CH3CHI adsorbed on Mo(110) precovered with 10.7 O per nm², 1.12 nm² cell | rev-vdW-DF2 (remark: the layer rearranges into a higher form than its reference, and a lower one may exist; an adsorbed state may be short-lived; the layer has a lower arrangement that the search missed) | Bader charge on the adsorbate (net): -0.19 e | ΔΦ_ads: -0.73 eV | highest harmonic wavenumber of the adsorbate: 3041 cm^-1
titanium trialuminide (Al3Ti) [#139], randomly distributed substitutional Ti on Al sites, D022 structure, 6.2 per 100 lattice sites, or 8% of the Al sites, begun with parallel moments, atoms at rest, averaged over directions, two spin channels in parallel | r2SCAN + Kubo-Greenwood on PBEsol geometries (remark: spin mixing could raise it; this functional tends to overestimate metals' moments; relaxed without spin) | electrical resistivity in the T → 0 limit: 133 uOhm cm | residual resistivity per unit defect concentration: 21 μΩ cm per % of sites
amorphous indium-zinc oxide (1:2 In:Zn), Zn atom (bonded to 4 O at 1.95 to 1.99 Å) (the lower in coupling of 2 such), defect-free, quenched sample 7 | r²SCAN (remark: such values missed their lab check; a learned potential made the glass) | zinc-67 quadrupolar coupling C_Q: -10.2 MHz | asymmetry parameter η of the electric field gradient tensor: 0.61
reaction HfH(Cp)* → Hf(Cp)* + H* on Hf/N-terminated HfN(100) | RPBE//rev-vdW-DF2 (remark: this method puts whole depositions too far uphill) | reaction energy for separately adsorbed reactants and products: 0.42 eV
rutile titanium dioxide, Tc at the Ti position, charge +2, spin 1/2, about C2 symmetry | PBEsol on HSE06 geometries | summed spin population Σρ(O): 0.21 electrons | summed spin population Σρ(Tc): 0.69 electrons | summed spin population Σρ(Ti): 0.10 electrons
reaction Si2Cl6* → 2 SiCl3* on Co/Si-terminated CoSi(100) precovered with 2.6 Me-amd per nm², 1.56 nm² cell, Me-amd: N,N'-dimethylacetamidinate | rev-vdW-DF2 (remark: the barrier may be too high, as the path starts above the reactants' lowest state; the barrier may be too low, as DFT didn't follow the whole path) | breaking Si–Si bond length in the transition state: 3.27 Å | TS imaginary mode frequency with a frozen slab (absolute value): 112 cm^-1 | net atomic Bader charges summed over the adsorbate in the transition state: -0.99 e | zero-point energy contribution to the forward activation barrier: -0.05 eV
the reaction CH2OH* → CH2* + OH* on Al/Ru-terminated RuAl(110) | r2SCAN+rVV10//rev-vdW-DF2 (remark: not checked against measurements; the slab's lower magnetic state isn't used) | reaction energy for separately adsorbed reactants and products: -1.14 eV
N_O near the a-SiO2/a-InGaZnO4 interface, 0.8 Å into the amorphous InGaZnO4 from interface 1, at a site bonded to 1 Ga + 1 In + 1 Si | r²SCAN (remark: one site in one model; the glass itself may hold the carrier; includes a wider rearrangement of the stack; not converged with the cell's size; an unsure charge correction; the same calculation in HSE06 missed its lab check) | Et − Ev (+5/-1), a-InGaZnO4: 1.31 eV
β-Si3N4(10-10) surface, modified from bare by replacing 2 N with 3 O (6.0 nm⁻²), recoil ejection of SiO3 from the surface, kick along the outward normal to the group SiO3 as a whole with ligands that it shared with its neighbours, which has 1 Si-O and 3 O-Si bonds to the surface and whose Si lies 2.42 Å below the highest atom, 1.32 nm² cell at 0 K, one trajectory after a recoil of 29.67 eV, the departing fragment being the kicked atoms with any ligands that hung on them, less any that have broken away | r2SCAN molecular dynamics | Δz(t = 6.35 fs) of the outgoing fragment: 0.54 Å | Δz(t = 13.17 fs) of the outgoing fragment: 1.05 Å | Δz(t = 20.13 fs) of the outgoing fragment: 1.50 Å | Δz(t = 29.11 fs) of the outgoing fragment: 2.01 Å | Δz(t = 39.53 fs) of the outgoing fragment: 2.51 Å | Δz(t = 53.08 fs) of the outgoing fragment: 3.00 Å
third intermediate along the aqueous HF2⁻ etching pathway of SiCN, modeled as Si-N bond cleavage in the SiF3-N(CH3)2 cluster, 3 further explicit waters, etchant at 1 mol/L, associative path; at this point: adduct | ωB97M-V/SMD//B3LYP-D4 | Si–N(leaving group) Wiberg bond index: 0.41 | IAO atomic charge at the Si centre: 1.98 e | IAO atomic charge on the departing N atom: -0.47 e
H3O⁺-mediated Zr–O bond hydrolysis in Zr(OH)3–OZr(OH)3 (ZrO2 cluster model) in aqueous solution, no further explicit waters, etchant at 1 mol/L, hydrolysis | ωB97M-V/SMD//B3LYP-D4 (remark: this method missed its lab check; the metal has fewer neighbors than in many solids, so may react far more easily than its film; the metal may hold too few waters; with so few waters the barrier may be far off; ωB97M-V's barriers on metals are below measured ones; forms with a further bridge, which can be much lower, were left out) | Gibbs energy of activation at 25 °C taken as the largest increase from the reactants or any preceding minimum: 61.1 kJ/mol | log₁₀(k_TST/s⁻¹) per bond (25 °C, [etchant] = 1 M): 2.1
HF-induced Zr–N bond rupture in the oxidized zirconium nitride surface model ZrF3-NH2 under aqueous conditions, 3 further explicit waters, etchant at 1 mol/L, a path on which the metal first binds the new group | ωB97M-V/SMD//B3LYP-D4 (remark: this method missed its lab check; the metal has fewer neighbors than in many solids, so may react far more easily than its film; the metal may hold too few waters; ωB97M-V's barriers on metals are below measured ones) | Gibbs energy of activation at 25 °C taken as the largest increase from the reactants or any preceding minimum: 40.8 kJ/mol | log₁₀(k_TST/s⁻¹) per bond (25 °C, [etchant] = 1 M): 5.7
Ca/Nb co-doped tetragonal HfO2 (P42/nmc) with 6.25% Ca and 12.5% Nb on the cation sites, stress-free, one quasi-random Hf26Nb4Ca2O64 cell | LDA (remark: the same calculation in r2SCAN+rVV10 missed its lab check; the tetragonal cell is distorted, and is tetragonal only on average) | energy referenced to the polar Pca21 structure: 37.4 meV per formula unit
pristine Al(100) after an uptake of 3.1 F atoms nm⁻², recoil ejection of F from the surface, kick along the outward normal to the F atom, which has 1 F-Al bond to the surface and is outermost, 1.27 nm² cell at 0 K, one trajectory after a recoil of 8.192 eV | r2SCAN molecular dynamics | ΔE_pot(t = 6.17 fs): 1.87 eV | ΔE_pot(t = 13.57 fs): 3.83 eV | ΔE_pot(t = 21.19 fs): 4.96 eV | ΔE_pot(t = 32.42 fs): 5.81 eV | ΔE_pot(t = 45.57 fs): 6.34 eV | ΔE_pot(t = 57.59 fs): 6.44 eV
GaN [P63mc], Ni on Ga's site at the perfect basal screw dislocation, Burgers vector 1/3⟨11-20⟩, line along ⟨11-20⟩, core structure: shuffle set, in the middle of a six-membered ring, one defect per 12.7 Å of line | r²SCAN (remark: this method missed its lab check in Si) | binding energy to the dislocation (positive = attractive) for a mid-gap Fermi level, charge state -1 at the core and 0 in the bulk: 0.60 eV | Eb to the dislocation (q = 0, Eb > 0 attractive): 0.44 eV | Eb to the dislocation (q = -1, Eb > 0 attractive): 0.93 eV
a-SiO2 at a surface coverage of 4.1 OH/nm², reaction O-H* + SiH3Cl → O-SiH3* + HCl (first ligand exchange), 1.45 nm² cell | HSE06-D3(BJ)//r2SCAN+rVV10 with a CCSD(T) cluster correction (remark: r2SCAN+rVV10 missed its lab check on barriers; one patch of a glass that a learned potential made) | E(TS) − E(adsorbed reactants): 1.17 eV | energy of the transition state with respect to the infinitely separated reactants: 0.55 eV | backward activation energy from the adsorbed product complex: 1.18 eV | maximum rise in energy from any state to a later one on the full reaction and desorption profile: 1.17 eV